We ran DFT-r2SCAN on Y2Ni2Si (C2/c) and found that its elastic stiffness C11 is 170 GPa, its elastic stiffness C12 is 74.2 GPa, its elastic stiffness C13 is 85.6 GPa, its elastic stiffness C22 is 141 GPa, its elastic stiffness C23 is 85.0 GPa and its elastic stiffness C33 is 151 GPa.
When Ir2O5 (C2/c) is calculated with DFT-r2SCAN, the elastic stiffness C46 is -13.0 GPa.
We ran DFT-r2SCAN on AgPuO3 (Pnma) and found that its density of states effective mass for electrons is 2.8 m_e, its effective conduction band density of states (300 K) is 1.2e+20 per cm³, its ΔE to next CB (same spin) is 0.00 eV, its exchange splitting between the conduction band minima of the two spin channels is 0.85 eV, its effective mass of holes is 3.5 m_e and its density of states effective mass of holes is 3.2 m_e.
When TiMoP2 (P-3m1) is calculated with DFT-r2SCAN, the elastic stiffness C11 is 265 GPa, the elastic stiffness C12 is 80.1 GPa, the elastic stiffness C13 is 153 GPa, the elastic stiffness C33 is 365 GPa, the elastic stiffness C44 is 202 GPa and the elastic stiffness C14 is 0.5 GPa.
We ran DFT-r2SCAN on CaGeSi (R-3m) and found that its ρλ figure of merit along the worst transport axis is 74.7 ×10⁻¹⁶ Ω m².
When SrMg4In15 (P4/mmm) is calculated with DFT-r2SCAN, the main component V_zz of the EFG tensor at Sr is 2.00 ×10²¹ V/m², the η_Q(Sr) is 0.00, the magnitude of C_Q(Sr) is 14.8 MHz and the highest nuclear quadrupole resonance frequency of strontium is 2.46 MHz.
When KPtF6 (R-3) is calculated with DFT-r2SCAN, the real permittivity ε′ at 633 nm is 4.1 and the Im(ε) at 633 nm is 0.75.
We ran DFT-r2SCAN on Fe3Pt (Fm-3m) and found that its bulk modulus K is 199 GPa.